Computed values

Zn3BeO4 (space group I-42m), light: 220, lifetime: 1, gap: HSE06, bands: semilocal
functional: a photovoltaic cell's simulation (drift-diffusion, with HSE06's gap and AMSET on r2SCAN's bands)
monochromatic cell efficiency η at 220 nm: 47.2 %
open-circuit voltage under 220 nm laser illumination: 2.90 V
Jsc/Pin (220 nm laser): 177 mA/W
PV cell fill factor under monochromatic laser light at 220 nm: 92 %